DFT results

Ni7 Pd1 Pt3 (P1, triclinic), neutral Pt vacancy (site 2 of 3), 33-atom supercell, referenced to the pure elements by PET-OMat-S (machine-learned potential) => E_f 1.7 eV
Te1 Ti3 (Pm-3n, cubic), neutral Te vacancy, Ti-rich environment, 32 atoms per supercell by r²SCAN+SOC => E_f 3.1 eV
CuGa5O8 (F-43m), neutral H interstitial, 28-atom cell, from the pure elements by SevenNet-l3i5 (machine-learned potential) => E_f 0.6 eV
MgCdZnSe3 (P3m1), neutral Cd-on-Zn antisite (site 2 of 2), 48-atom cell, from the pure elements by HSE06 (remark: doubtful: it includes the strain energy of another functional's geometry) => E_f 0.2 eV
I4 Te1 (P-1, triclinic), neutral interstitial Li atom, I-rich environment, 30 atoms per supercell by r²SCAN+D3(BJ) (remark: doubtful: it includes the strain energy of another functional's geometry) => E_f -1.9 eV
As3 Ga1 In3 P1 (P1, triclinic), neutral In vacancy (next to 2 As and 2 P), 32-atom supercell, referenced to the pure elements by r2SCAN => E_f 4.2 eV
Al1 Ga3 Mg2 O8 (R3m, rhombohedral), neutral Mg antisite on the Ga site, 28-atom supercell, referenced to the pure elements by SevenNet-l3i5 (machine-learned potential) => E_f 0.0 eV
Al4 Au1 Pt1 (P4/mmm, tetragonal), neutral Au vacancy, 24-atom supercell, referenced to the pure elements by HSE06 (remark: doubtful: it includes the strain energy of another functional's geometry) => E_f 2.9 eV
Bi3 Ga3 Sc10 (P-62m, hexagonal), neutral Sc antisite on the Bi site, 32-atom supercell, referenced to the pure elements by SOGGA (remark: doubtful: it includes the strain energy of another functional's geometry) => E_f 3.1 eV
Cd1 Se4 Zn3 (Pmm2, orthorhombic), neutral Zn antisite on the Cd site, 32-atom supercell, referenced to the pure elements by PBEsol => E_f -0.2 eV
Co3AuN (Pm-3m), neutral Au vacancy, 35-atom cell, from the pure elements by r2SCAN => E_f 1.1 eV
HfSn3O8 (Cm), neutral Sn vacancy (site 3 of 3), 36-atom cell, from the pure elements by PBEsol => E_f 11.8 eV
URuB4 (Cmmm), neutral B vacancy (site 2 of 3), 24-atom cell, from the pure elements by HSE06 (remark: doubtful: it includes the strain energy of another functional's geometry) => E_f 0.6 eV
Ca2 Pt3 Si4 Ta1 (P-4m2, tetragonal), neutral Si vacancy (site 1 of 3), 40-atom supercell, referenced to the pure elements by r²SCAN+rVV10+SOC => E_f 1.4 eV
Bi2InSe4Cl (C2/m), neutral Se vacancy (next to 2 Bi and 1 In), 24-atom cell, from the pure elements by rVV10+SOC (remark: doubtful: it includes the strain energy of another functional's geometry) => E_f 1.4 eV
Al1 Ga5 Sb6 (Pm, monoclinic), neutral Sb vacancy (site 6 of 6), 24-atom supercell, referenced to the pure elements by r²SCAN+SOC (remark: doubtful: it includes the strain energy of another functional's geometry) => E_f 3.2 eV